Computed values

KTi2Si4O12 (space group C2/m) | r²SCAN | volume 12.5 A^3/atom
Y4PdGa12 (space group Im-3m) | r²SCAN | volume 18.6 A^3/atom
Li4HfS4 (space group Pnma) | r²SCAN | volume 20.0 A^3/atom
Pd6B (space group Fddd) | r²SCAN | volume 14.0 A^3/atom
In4B9N13 (space group Cm) | r²SCAN | volume 11.7 A^3/atom
LiNi4Co4Ga3O16 (space group P-4m2) | r²SCAN | volume 9.5 A^3/atom
Yb4ZrN4 (space group P2/m) | r²SCAN | volume 15.2 A^3/atom
Hf2TiN (space group P63/mmc) | r²SCAN | volume 16.1 A^3/atom
Ga7AlSb8 (space group F-43m) | r2SCAN+rVV10 | volume 28.5 A^3/atom
Y7Sc4AsN12 (space group P3m1) | r2SCANh | volume 13.5 A^3/atom
Li3TlGa2O6 (space group Pmc21) | r2SCAN+rVV10 | volume 11.4 A^3/atom
Mn2ZrO6 (space group Pbcn) | r²SCAN | volume 9.8 A^3/atom
BiBe31InTe31 (space group R3m) | r²SCAN | volume 23.1 A^3/atom
Mg2VO3 (space group Immm) | r²SCAN | volume 9.5 A^3/atom
Cs12Mg11OsCl36 (space group P-31m) | r2SCAN+rVV10 | volume 27.1 A^3/atom
Ti11Mo5N15 (space group P4mm) | r²SCAN | volume 9.8 A^3/atom